| Formula | Symmetry | Case | Functional | Result |
|---|---|---|---|---|
| ZnAl2SiP4 | I-42m | - | GGA-PBEsol | lowest zone-center optical phonon frequency (negative if imaginary) 112.6 cm-1 |
| MgHfPtZn | F4̄3m | ε_biax = +1.5% in the (001) plane, all other strains zero | HSE12s | calculated energy band gap 0.00 eV |
| AgBC4P4 | P-43m | - | PET-OMAD-S (machine-learned potential) | Poisson's ratio (Hill) 0.473; longitudinal sound speed in the polycrystalline material 4.273 km/s; polycrystalline transverse sound velocity 0.967 km/s; Debye characteristic temperature from elastic data 109.1 K |
| SrCuGe | P6₃/mmc | ε_biax = +1.6% in the (112̄0) plane, all other strains zero | PET-MAD-S 1.6 (machine-learned potential) | lowest zone-center optical phonon frequency (negative if imaginary) 66.85 cm-1 |